ZnTl2MgF6 in Fm-3m, No. 225, Cu replacing Zn, 1/4 substitution by DFT-HSE06 (remark: doubtful) -> theoretical maximum gap around the Fermi energy 2.907 eV
Ti4Ag3AuZn8 in I4/mmm by DFT-r2SCAN (remark: doubtful: it includes the strain energy of another functional's geometry) -> E_form -0.08 eV atom⁻¹
Fe2MoMn in Immm by PBEsol+DMFT -> maximum long-time d-shell magnetic moment in the paramagnetic phase 3.133 μB, largest instantaneous d-electron local moment 3.392 μB
Mg2NbIr in F-43m, (110) surface, 9.0 Å film by DFT-PBEsol -> work function φ 4.00 eV